First-principles data

| Crystal | Space group | System | Method | ⟨dNN⟩ [angstrom] | Height difference between the highest and lowest nuclei in the film [angstrom] | Minimum interatomic distance [angstrom] |
|---|---|---|---|---|---|---|
| AsLaNRu (100) surface | P4/nmm, tetragonal | film thickness 8.1 Å | DFT-r2SCAN | 2.138 | 6.388 | 1.909 |